| Formula | Symmetry | Case | Functional | Remark | Isotropic ⁸⁹Y hyperfine coupling a [MHz] | Axial ⁸⁹Y hyperfine coupling b (A∥ = a + 2b) [MHz] |
|---|---|---|---|---|---|---|
| cubic Y2O3 | Ia-3 | N on O's site next to Si on Y's site, charge -1, spin 1/2, on the Y site with 6 O at a mean 2.28 Å, about C1 symmetry, nucleus: Y with 6 O at 2.19 to 2.62 Å, with the most spin | hybrid DFT (HSE06) | hardly checked against measurements for such a metal; this charge is never the stable one; the orbital term is left out, and may be large; the isotropic part lacks core polarization | -77.9 | -4.28 |